Formula	Symmetry	Theory	Result
triclinic FeGeSi$_{30}$	P1, no. 1	DFT-r2SCAN	hole mass (at 9° from [011]) 0.21 m_e; hole mass (at 14° from [01−1]) 0.44 m_e; hole mass (at 12° from the normal to the bc plane) 0.78 m_e
triclinic RbKCo$_2$Cl$_8$	P$\bar{1}$, no. 2	r2SCAN+U+rVV10	hole mass (at 12° from c) 3.0 m_e; hole mass (at 11° from b) 12 m_e
trigonal FrCm(SeO$_4$)$_2$	P$\bar{3}$, no. 147	DFT-r2SCAN	hole mass (in the ab plane) 14 m_e
monoclinic K$_2$NdP$_2$S$_7$	P2$_1$/c, no. 14	r2SCAN+rVV10	hole mass (along b) 1.0 m_e; hole mass (at 22° from [101]) 1.8 m_e; hole mass (at 23° from [10−1]) 11 m_e
monoclinic Rb$_2$Co$_3$F$_8$	C2/m, no. 12	r2SCAN+U	hole mass (at 3° from c) 8.8 m_e; hole mass (along b) 11 m_e; hole mass (at 3° from the normal to the bc plane) 48 m_e
K2La4Cu4S9	C2/m	DFT-r2SCAN	hole mass (along b) 0.58 m_e; hole mass (at 3° from a) 1.4 m_e; hole mass (at 3° from the normal to the ab plane) 12 m_e
lithiotantite (LiTa$_3$O$_8$)	-	DFT-r2SCAN	hole mass (at 3° from c) 2.2 m_e; hole mass (along b) 4.2 m_e; hole mass (at 3° from the normal to the bc plane) 8.8 m_e
C14H15N5S2	P-1	r2SCAN+rVV10	hole mass (at 23° from the normal to the ac plane) 13 m_e; hole mass (at 9° from [01−1]) 39 m_e